Simulation summary

Ti4CaO9 (space group P4/n) was studied in HSE06, where its theoretical smallest valence-to-conduction band separation at the same k-point equals 4.26 eV.

Within r2SCAN, a (100) slab of GaFe4Mn (space group P-1) is found to have a specific surface energy of 2.00 J/m^2.

Within HSE06, Al4GdNd3O12 (space group Pm) (remark: without scattering by spins) is found to have a phonon thermal conductivity along a at 300 K from the BTE with HSE06 force constants of 7.30 W m-1 K-1, a HSE06-BTE κ_l ∥ b at 300 K of 6.27 W m-1 K-1, a lattice thermal conductivity along the c axis at 300 K (BTE, HSE06) of 7.90 W m-1 K-1, a mean lattice contribution to the thermal conductivity at 300 K with all elements monoisotopic (Boltzmann equation, HSE06) of 7.19 W m-1 K-1 and a largest principal value of the lattice thermal conductivity tensor at 300 K (HSE06, phonon BTE) of 7.90 W m-1 K-1.

alpha-Cu3V2O8 (space group P-1) was studied in r2SCAN+U with independent particles and r2SCAN+U's gap, at long wavelengths, where its static birefringence Δn (IPA) equals 0.273 and its long-wavelength refractive index (IPA) equals 2.34.

Within r2SCAN, SnC2O6 (space group Pa-3) is found to have an elastic shear modulus of 24.2 GPa and a Young's modulus (Y) of 65.4 GPa.

LiVF3 (space group R3c) was studied in r2SCAN+U, where its theoretical band gap equals 2.69 eV.

Bi2TeS2 (space group R3m) was studied in HSE06+D3, where its theoretical smallest valence-to-conduction band separation at the same k-point equals 0.90 eV, its mass density equals 7.52 g cm⁻³ and its formation energy with respect to competing phases equals 24 meV/atom.

WSr3O6 (space group P21/c) was studied in HSE06, where its theoretical smallest valence-to-conduction band separation at the same k-point equals 4.74 eV and its theoretical SOC-corrected band gap equals 4.50 eV.